DFT results

* alpha-MoO3, boron-for-molybdenum substitution (BMo): r2SCAN+rVV10 (remark: this charge state isn't settled) Bader charge of the B atom in charge state +3 2.44 e